Computed values

## transition state of the gas-phase ligand metathesis of SiCl4 with Al(CH3)3 yielding SiCl3CH3 and Al(CH3)2Cl, singlet PES
ωB97X-D3(BJ) results
d(Si–Cl) of the breaking bond: 2.13 Å
Mayer bond index of the breaking Si···Cl bond: 0.90
d(Al–C) of the breaking bond: 2.04 Å
Mayer bond index of the breaking Al···C bond: 0.71
distance between the Si and C atoms of the bond being made: 2.42 Å
Mayer bond order (MBO) of the Si–C bond being formed: 0.47

## the gas-phase ligand exchange SiHCl3 + BH3 → SiH2Cl2 + BH2Cl
ωB97X-D3(BJ) results
length of the first reactant's silicon–chlorine bond undergoing reaction: 2.03 Å
MBO(Si–Cl) for the reacting bond in the first reactant: 1.22
Si Hirshfeld charge (first reactant): 0.35 e
B–H bond length (reacting bond, second reactant): 1.20 Å
Mayer bond order (MBO) of the reactive B–H bond in the second reactant: 0.98
B Hirshfeld charge (reactant 2): 0.18 e

## first transition state in the aqueous cleavage of the Si-Cl bond of Si(OSiH3)(OH)2-Cl (a cluster model of SiO2 with leftover Cl) by water (helped by HF), 3 further explicit waters, etchant at 1 mol/L, associative path; at this point: Si-O forms and H transfer
B3LYP-D4/C-PCM results
length of the Si–Cl bond to the leaving group: 2.159 Å
abs(ν_imag): 152 cm^-1
internuclear distance of the nascent Si–O bond: 2.352 Å
∠(forming bond, bond to LG): 177 degrees

## gas-phase reaction SiCl(CH3)3 + HOSiH2OSiH2OH → Si(CH3)3(OSiH2OSiH2OH) + HCl, second reactant: a molecular model of a pair of neighbouring silanols; surface modeled: silica
ωB97X-D3(BJ) results
length of the first reactant's silicon–chlorine bond undergoing reaction: 2.08 Å
MBO(Si–Cl) for the reacting bond in the first reactant: 1.09
Si Hirshfeld charge (first reactant): 0.39 e
H–O bond length (reacting bond, second reactant): 0.97 Å
Mayer bond order (MBO) of the reactive H–O bond in the second reactant: 0.93

## the transition state of the gas-phase abstraction SiH2Cl2 + SiCl3 → SiH2Cl + SiCl4, doublet path
ωB97X-D3(BJ) results
d(Si–Cl) of the breaking bond: 2.37 Å
Mayer bond index of the breaking Si···Cl bond: 0.62
distance between the Si and Cl atoms of the bond being made: 2.30 Å
Mayer bond order (MBO) of the Si–Cl bond being formed: 0.77

## gas-phase [SiCl3(CH2CH2CH3)···Si(OH)2(OSiH3)2]‡ transition state en route to Si(OH)(OSiH3)2(OSiCl2(CH2CH2CH3)) + HCl, singlet path; second reactant: a molecular model of a geminal silanol; surface modeled: silica
ωB97X-D3(BJ) results
d(Si–Cl) of the breaking bond: 2.55 Å
Mayer bond index of the breaking Si···Cl bond: 0.54
d(H–O) of the breaking bond: 1.06 Å
Mayer bond index of the breaking H···O bond: 0.63
distance between the Si and O atoms of the bond being made: 1.75 Å
Mayer bond order (MBO) of the Si–O bond being formed: 0.87

## formation of Co(CH2CHCH2)(SiH2Cl)Cl(CO)2 from Co(CH2CHCH2)(CO)2 and SiH2Cl2 by gas-phase oxidative addition
ωB97X-D3(BJ) results
remark: a species has a lower, rearranged form
Si–Cl distance in the product (broken bond): 2.58 Å
Mayer bond index for the cleaved Si-Cl bond in the product: 0.31
product Co-Si bond length (bond formed by the reaction): 2.26 Å
Mayer bond index for the Co-Si bond formed in the product: 0.72
product Co-Cl bond length (bond formed by the reaction): 2.27 Å
Mayer bond index for the Co-Cl bond formed in the product: 0.79

## gaseous SiCl2(NEt2), name: dichloro(diethylamido)silicon
ωB97X-D3(BJ) results
silicon–chlorine distance (centre to ligand): 2.063 Å
Si–N distance: 1.704 Å
Cl–Si–Cl angle: 109 degrees
min ∠Cl-Si-N: 108 degrees
widest angle at silicon between Si–Cl and Si–N bonds: 109 degrees

## gaseous SiCl2Br2⁻, doublet, anion of: dibromodichlorosilane
ωB97X-D3(BJ) results
silicon–chlorine distance (centre to ligand): 2.103 Å
silicon–bromine distance (centre to ligand): 2.429 Å
Br–Si–Br angle: 153 degrees
Br–Si–Cl angle: 98 degrees
Cl–Si–Cl angle: 103 degrees

## the transition state of the gas-phase silylation RhCl(CO)2 + Si2Cl6 → Rh(SiCl3)(CO)2 + SiCl4, singlet path, step 1 of 2
ωB97X-D3(BJ) results
separation of the silicon and chlorine atoms between which the reaction forms a bond: 3.35 Å
Mayer bond order (MBO) of the Si–Cl bond created during the reaction: 0.00

## transition state of the gas-phase ligand metathesis of SiHCl3 with AlH3 yielding SiH2Cl2 and AlH2Cl, singlet PES
ωB97X-D3(BJ) results
d(Si–Cl) of the breaking bond: 2.13 Å
Mayer bond index of the breaking Si···Cl bond: 0.93
d(Al–H) of the breaking bond: 1.61 Å
Mayer bond index of the breaking Al···H bond: 0.71
distance between the Si and H atoms of the bond being made: 2.11 Å
Mayer bond order (MBO) of the Si–H bond being formed: 0.22

## gas-phase abstraction reaction of H atoms with SiCl4 to give SiCl3 and HCl
ωB97X-D3(BJ) results
length of the first reactant's silicon–chlorine bond undergoing reaction: 2.02 Å
MBO(Si–Cl) for the reacting bond in the first reactant: 1.25
Si Hirshfeld charge (first reactant): 0.34 e

## the transition state of the gas-phase ligand exchange ZrCl4 + Si2H6 → ZrHCl3 + SiH3SiH2Cl, singlet path
ωB97X-D3(BJ) results
distance between the Si and Cl atoms of the bond being made: 2.28 Å
Mayer bond order (MBO) of the Si–Cl bond being formed: 0.71

## MoCl5···cyclo[NHSiH2NHSiH2] reactant complex leading to Mo(NHSiH2NHSiH2Cl)Cl4 in the gas phase, doublet; second reactant: a molecular model of a silazane ring of two Si; surface modeled: silicon nitride
ωB97X-D3(BJ) results
separation of the silicon and chlorine atoms between which the reaction forms a bond: 3.21 Å
Mayer bond order (MBO) of the Si–Cl bond created during the reaction: 0.06

## transition state of the gas-phase ligand metathesis of WCl5 with SiH2I2 yielding WCl4I and SiH2ClI, on the doublet surface
ωB97X-D3(BJ) results
distance between the Si and Cl atoms of the bond being made: 2.30 Å
Mayer bond order (MBO) of the Si–Cl bond being formed: 0.70

## gas-phase NbCl5···SiH(CH3)3 adduct formed prior to ligand exchange to NbHCl4 and SiCl(CH3)3, spin singlet
ωB97X-D3(BJ) results
separation of the silicon and chlorine atoms between which the reaction forms a bond: 3.56 Å
Mayer bond order (MBO) of the Si–Cl bond created during the reaction: 0.00

## first-order saddle point along the gas-phase silylation pathway from InCl3 + Si2H6 to In(SiH3)Cl2 + SiH3Cl, singlet PES
ωB97X-D3(BJ) results
distance between the Si and Cl atoms of the bond being made: 2.45 Å
Mayer bond order (MBO) of the Si–Cl bond being formed: 0.56

## gas-phase abstraction from SiHCl3 by CH3 to form SiHCl2 and CH3Cl
ωB97X-D3(BJ) results
length of the first reactant's silicon–chlorine bond undergoing reaction: 2.03 Å
MBO(Si–Cl) for the reacting bond in the first reactant: 1.22
Si Hirshfeld charge (first reactant): 0.35 e

## transition state of the gas-phase oxidative addition Mo(CH2CHCH2)Cp(CO) + SiH2Cl2 → Mo(CH2CHCH2)(SiH2Cl)CpCl(CO), singlet PES
ωB97X-D3(BJ) results
d(Si–Cl) of the breaking bond: 2.13 Å
Mayer bond index of the breaking Si···Cl bond: 0.90
distance between the Mo and Si atoms of the bond being made: 3.02 Å
Mayer bond order (MBO) of the Mo–Si bond being formed: 0.24
distance between the Mo and Cl atoms of the bond being made: 2.55 Å
Mayer bond order (MBO) of the Mo–Cl bond being formed: 0.47

## the gas-phase addition MoOF4 + SiH2Cl2 → Mo(SiH2ClO)ClF4
ωB97X-D3(BJ) results
Si–Cl distance in the product (broken bond): 3.46 Å
Mayer bond index for the cleaved Si-Cl bond in the product: 0.00
product Mo-Cl bond length (bond formed by the reaction): 2.29 Å
Mayer bond index for the Mo-Cl bond formed in the product: 1.12
product Si-O bond length (bond formed by the reaction): 1.67 Å
Mayer bond index for the Si-O bond formed in the product: 0.93

## reactant complex of the gas-phase oxidative addition RhCp + SiH2Cl2 → Rh(SiH2Cl)CpCl, total spin 1
ωB97X-D3(BJ) results
Si–Cl distance (bond broken in the reaction): 2.08 Å
bond order (Mayer) of the Si–Cl bond broken on going from reactants to products: 1.08
separation of the rhodium and silicon atoms between which the reaction forms a bond: 2.29 Å
Mayer bond order (MBO) of the Rh–Si bond created during the reaction: 0.84
separation of the rhodium and chlorine atoms between which the reaction forms a bond: 3.39 Å
Mayer bond order (MBO) of the Rh–Cl bond created during the reaction: 0.06

## the transition state of the gas-phase reaction HfCl4 + cyclo[OSiH2OSiH2] → Hf(OSiH2OSiH2Cl)Cl3, singlet path; second reactant: a molecular model of a siloxane ring of two Si; surface modeled: silica
ωB97X-D3(BJ) results
distance between the Si and Cl atoms of the bond being made: 2.28 Å
Mayer bond order (MBO) of the Si–Cl bond being formed: 0.71

## gas-phase TS connecting the reactants SiCl3(CH2CH2CH3) and HOSiH2OSiH2OH with the products SiCl2(CH2CH2CH3)(OSiH2OSiH2OH) and HCl, singlet path; second reactant: a molecular model of a pair of neighbouring silanols; surface modeled: silica
ωB97X-D3(BJ) results
d(Si–Cl) of the breaking bond: 2.57 Å
Mayer bond index of the breaking Si···Cl bond: 0.50
d(H–O) of the breaking bond: 1.01 Å
Mayer bond index of the breaking H···O bond: 0.73
distance between the Si and O atoms of the bond being made: 1.76 Å
Mayer bond order (MBO) of the Si–O bond being formed: 0.83

## SiCl(CH3)3 + N2H4 → Si(CH3)3(NHNH2) + HCl (gas-phase protonolysis)
ωB97X-D3(BJ) results
length of the first reactant's silicon–chlorine bond undergoing reaction: 2.08 Å
MBO(Si–Cl) for the reacting bond in the first reactant: 1.09
Si Hirshfeld charge (first reactant): 0.39 e
H–N bond length (reacting bond, second reactant): 1.02 Å
Mayer bond order (MBO) of the reactive H–N bond in the second reactant: 0.99

## the second transition state in the aqueous cleavage of the Si-Cl bond of SiCl2(OH)-Cl by acid hydrolysis with H3O⁺, 3 further explicit waters, etchant at 1 mol/L, associative path; at this point: H transfer
B3LYP-D4/C-PCM results
length of the Si–Cl bond to the leaving group: 2.109 Å
abs(ν_imag): 451 cm^-1

## an intermediate of the gas-phase reaction SiCl(CH3)3 + Si(NH2)(OSiH3)3 → Si(CH3)3(NHSi(OSiH3)3) + HCl, singlet, whose only reacting bonds are the old H-N and the new Si-N; second reactant: a molecular model of an amino group on oxide; surface modeled: silicon oxynitride
ωB97X-D3(BJ) results
Si–Cl distance (bond broken in the reaction): 3.89 Å
bond order (Mayer) of the Si–Cl bond broken on going from reactants to products: 0.03
H–N distance (bond broken in the reaction): 1.11 Å
bond order (Mayer) of the H–N bond broken on going from reactants to products: 0.66
separation of the silicon and nitrogen atoms between which the reaction forms a bond: 1.83 Å
Mayer bond order (MBO) of the Si–N bond created during the reaction: 0.85

## transition state of the gas-phase ligand metathesis of SiCl(CH3)3 with Si2H6 yielding SiH(CH3)3 and SiH3SiH2Cl, singlet PES
ωB97X-D3(BJ) results
distance between the Si and Cl atoms of the bond being made: 2.59 Å
Mayer bond order (MBO) of the Si–Cl bond being formed: 0.40

## gas-phase reaction SiCl(CH3)3 + Si(NH2)(OSiH3)3 → Si(CH3)3(NHSi(OSiH3)3) + HCl, second reactant: a molecular model of an amino group on oxide; surface modeled: silicon oxynitride
ωB97X-D3(BJ) results
length of the first reactant's silicon–chlorine bond undergoing reaction: 2.08 Å
MBO(Si–Cl) for the reacting bond in the first reactant: 1.09
Si Hirshfeld charge (first reactant): 0.39 e
H–N bond length (reacting bond, second reactant): 1.01 Å
Mayer bond order (MBO) of the reactive H–N bond in the second reactant: 0.93

## the gas-phase reaction SiCl3(CH2CH2CH3) + Si(NH2)3 → SiCl2(CH2CH2CH3) + SiCl(NH2)3, second reactant: a molecular model of a K centre, which is a threefold Si with an unpaired electron; surface modeled: silicon nitride
ωB97X-D3(BJ) results
new Si–Cl bond length in the second product: 2.07 Å
Mayer bond order of the new Si-Cl bond in the second product: 1.10
Hirshfeld charge on Si in the second product: 0.44 e

## gaseous SiCl2(OiPr)2
PBE0-D3(BJ) results
Si-L bond length (L bound through Cl): 2.051 Å
Si-L bond length (L bound through O): 1.604 Å
central Si atomic charge from intrinsic atomic orbitals: 1.50 e
QTAIM charge on the central Si: 3.13 e

## first transition state in the aqueous cleavage of the Si-Cl bond of SiCl(OH)2-Cl by F⁻, 3 further explicit waters, etchant at 1 mol/L, associative path; at this point: Si-F forms
B3LYP-D4/C-PCM results
length of the Si–Cl bond to the leaving group: 2.084 Å
abs(ν_imag): 194 cm^-1
internuclear distance of the nascent Si–F bond: 2.362 Å
∠(forming bond, bond to LG): 83 degrees

## gaseous SiCl3I
PBE0-D3(BJ) results
Si-L bond length (L bound through Cl): 2.027 Å
Si-L bond length (L bound through I): 2.411 Å
central Si atomic charge from intrinsic atomic orbitals: 0.96 e
QTAIM charge on the central Si: 2.77 e